CuIn in Pm-3m / PET-OMAD-S (machine-learned potential) / E_form: 0.14 eV/atom
TiNb2TaSi4 in No. 25 / DFT (PBE) (remark: doubtful: it includes the strain energy of another functional's geometry) / E_form: -0.35 eV/atom
YLuO3 in No. 194 / DFT (PBEsol) / E_form: -3.59 eV/atom
BaPbO2 in No. 28 / DFT (PBE) (remark: doubtful: it includes the strain energy of another functional's geometry) / E_form: -1.80 eV/atom